First-principles data

HSE06 run on rubidium indium protactinium chloride RbInPaCl6 in P-31c finished: theoretical Eg^dir = 3.27 eV
HSE06 run on rubidium sodium magnesium bromide RbNaMgBr4 in P21/m finished: theoretical Eg^dir = 5.24 eV, theoretical electronic band gap Eg with SOC included = 5.16 eV
HSE06 run on In2Ti3Se6 in P-1 finished: theoretical Eg^dir = 0.67 eV
HSE06 run on CsGeI2Br in Cm finished: theoretical Eg^dir = 1.12 eV, theoretical electronic band gap Eg with SOC included = 1.03 eV, theoretical direct gap Eg,dir with spin-orbit coupling included = 1.03 eV
HSE06 run on K2Sb2Se3S in P1 finished: theoretical Eg^dir = 1.94 eV, theoretical electronic band gap Eg with SOC included = 1.79 eV, theoretical direct gap Eg,dir with spin-orbit coupling included = 1.85 eV
r2SCAN+rVV10 run on C12H14N4O8P2 in P-1 finished: theoretical Eg^dir = 3.24 eV
HSE06 run on Rb2CdH4 in Pnma finished: theoretical Eg^dir = 4.91 eV, theoretical electronic band gap Eg with SOC included = 4.87 eV
HSE06 run on delafossite KCeS2 finished: theoretical Eg^dir = 2.97 eV
HSE06 run on copper magnesium tin sulfide Cu2MgSn3S8 in R-3m finished: theoretical Eg^dir = 1.48 eV, theoretical electronic band gap Eg with SOC included = 1.40 eV, theoretical direct gap Eg,dir with spin-orbit coupling included = 1.48 eV; vs experiment: Cu2MgSn3S8 (cubic, Fd-3m): band gap = 1.65 eV (powder)
HSE06 run on potassium beryllium chromium sulfide KBeCrS3 in Cmcm finished: theoretical Eg^dir = 2.42 eV
HSE06 run on C7H4N2O2Se in P21 finished: theoretical Eg^dir = 2.96 eV, theoretical electronic band gap Eg with SOC included = 2.96 eV
HSE06 run on Sr3Ga2ZrO8 in P-3m1 finished: theoretical Eg^dir = 5.16 eV, theoretical electronic band gap Eg with SOC included = 5.12 eV